Computed values

optB88-vdW//r²SCAN+rVV10 predicts that the reaction O-H* + Ge2H6 → O-GeH3* + GeH4 on a-HfO2 with a surface OH coverage of 6.7 per nm² (supercell area of 1.19 nm²) (remark: r2SCAN+rVV10 missed its lab check on barriers; a higher saddle may lie on the way; an approximate top, which may be no true saddle; one patch of a glass that a learned potential made) has an activation barrier (from the adsorbed state) of 1.02 eV and a transition-state energy (relative to the separated reactants) of 0.33 eV. RPBE//r²SCAN+rVV10 predicts that the reaction TiBr4 → TiBr3* + Br* on bare TiN(100) (1.16 nm² cell) (remark: r2SCAN+rVV10 missed its lab check on barriers) has an activation barrier (from the adsorbed state) of 0.90 eV and a transition-state energy (relative to the separated reactants) of -1.04 eV.